First-principles data

formula  symmetry  case  functional  remark  result
product complex for the gas-phase ligand-exchange reaction WO2Cl2 + AlI3 → WO2ClI + AlClI2  -  spin singlet  ωB97X-D3(BJ)  -  entropy at 298 K and 1 bar relative to the separated reactants -177.0 J/(mol K); O-Al distance (additional bond between the two reactants) 1.84 Å; O-Al Mayer bond order (additional bond between the two reactants) 0.71; total Hirshfeld charge on the first reactant's atoms -0.03 e
gas-phase ligand exchange Pt(CH3)3Cp + AlH3 → PtH(CH3)2Cp + AlH2(CH3)  -  -  r2SCAN-D4//ωB97X-D3(BJ)  not checked against measurements  transition-state enthalpy at 298 K (relative to the separated reactants, singlet path, step 1 of 2) 21.4 kJ/mol
polar Pca2₁ phase of HfO2 with 3.12 cat.% Mg and compensating vacancies on 1.56% of O sites  -  (001) thin film under +1% biaxial strain, one quasirandom Hf31MgO63 supercell  r2SCAN+rVV10  not checked against measurements  mean static permittivity (at fixed strain) 21.7; static permittivity normal to the film (at fixed strain) 22.3; mean optical permittivity 4.65; static permittivity along the long axis a (at fixed strain) 19.1; static permittivity along b (at fixed strain) 23.5; static permittivity along the polar axis c (at fixed strain) 22.3
Y,Ti-codoped polar orthorhombic (Pca2_1) ZrO2 with Y on 6.25% and Ti on 3.12% of the cation sites and compensating vacancies on 1.56% of the O sites  -  at zero stress, single quasirandom Zr29Y2TiO63 supercell without domain walls, tensor axes: 1 long axis, 3 along P (P = 0 in fluorite)  r²SCAN  not checked against measurements  elastic constant C11 312 GPa; elastic constant C22 367 GPa; elastic constant C33 372 GPa; elastic constant C23 120 GPa; elastic constant C13 93 GPa; elastic constant C12 119 GPa
GaAs  F-43m  periodically ordered alloy containing 1 Cd_Ga per 8 Ga lattice sites, cell formula Ga7CdAs8, SG F-43m, charge 0, tensile axis [111], other σ_ij = 0  r²SCAN  -  volume change (at 1% tensile strain) 0.5 %; volume change (at 2.5% tensile strain) 1.2 %; volume change (at 5% tensile strain) 2.6 %; volume change (at 7.5% tensile strain) 4.1 %; volume change (at 10% tensile strain) 5.9 %; volume change (at 12.5% tensile strain) 7.8 %
5-atom platinum cluster on the (111) surface of platinum  -  lowest total energy among the structures sampled, no cluster-surface reaction  RPBE  the same calculation in r2SCAN+rVV10 missed its lab check  binding energy per atom against isolated adatoms (positive if bound) 0.34 eV; energy to detach one atom as an isolated adatom 0.61 eV; energy per atom relative to the bulk metal 0.61 eV; binding energy per atom against free atoms (positive if bound) 4.22 eV; energy to split into adsorbed clusters of 3 and 2 atoms 0.63 eV
gas-phase reaction NiCl2(NMe3) → NiCl2 + NMe3  -  -  ωB97M-V//PBE0-D3(BJ)  this method missed its lab check; unsure, as CCSD(T) disagrees  bond dissociation enthalpy at 298 K 133.6 kJ/mol; Gibbs energy of reaction at 298 K and 1 bar 92 kJ/mol; Gibbs energy of reaction at 500 K and 1 bar 64 kJ/mol; Gibbs energy of reaction at 700 K and 1 bar 36 kJ/mol
gaseous HfF4  -  name: hafnium tetrafluoride  ωB97M-V//ωB97X-D3(BJ)  -  Hf 5d share of the extra electron's orbital in the relaxed anion 49 %; Hf 6s share of the extra electron's orbital in the relaxed anion 42 %; share of the extra electron's orbital in the relaxed anion that lies outside the free atoms' occupied shells 5 %; root-mean-square radius of the extra electron's orbital in the relaxed anion 1.9 Å
the reaction C2H5* → C2H4* + H* on Si-terminated tetragonal MoSi2(112)  -  -  harmonic transition-state theory on r2SCAN+rVV10//rev-vdW-DF2  the same calculation in rev-vdW-DF2 missed its lab check on barriers  log10 of the forward rate constant in s⁻¹ (200 °C) -6.6; log10 of the forward rate constant in s⁻¹ (300 °C) -3.2; log10 of the forward rate constant in s⁻¹ (400 °C) -0.8; log10 of the backward rate constant in s⁻¹ (300 °C, per site at unit coverages) -1.1
the reaction Co(Cp)* → Co(cyclo[CCHCHCHCH])* + H* on Si-terminated CoSi2(111) precovered with 2.0 Co(Cp) per nm²  -  1.49 nm² cell  harmonic transition-state theory on optB88-vdW//rev-vdW-DF2  the same calculation in rev-vdW-DF2 missed its lab check on clean surfaces' barriers; only an estimate, as no saddle converged  log10 of the forward rate constant in s⁻¹ (200 °C) -5.2; log10 of the forward rate constant in s⁻¹ (300 °C) -2.0; log10 of the forward rate constant in s⁻¹ (400 °C) 0.3; log10 of the backward rate constant in s⁻¹ (300 °C, per site at unit coverages) 1.9
N on O's site in amorphous In-Ga-Zn oxide (In:Ga:Zn = 2:2:1)  -  -  HSE06  a learned potential made the glass; not checked against measurements, and a related check on crystals missed; a single hole may be bound too weakly  standard deviation over sites of the transition level (+1/0) 0.37 eV; standard deviation over sites of the transition level (0/-1) 0.34 eV; standard deviation over sites of the transition level above valence band (+1/0) 0.37 eV; standard deviation over sites of the transition level above valence band (0/-1) 0.38 eV
amorphous In-Ga-Zn oxide (In:Ga:Zn = 4:1:1)  -  O atom (bonded to 2 In and 2 Ga; 2.97 Å from the defect) at an O vacancy (charge +2; the missing O was bonded to 3 In and 1 Ga; nearest metals Ga at 2.1 Å, In at 2.5 Å, In at 2.5 Å, In at 2.6 Å and Zn at 2.8 Å)  r²SCAN  such values missed their lab check; a learned potential made the glass  quadrupole coupling C_Q of ¹⁷O -3.38 MHz; field-gradient asymmetry η 0.88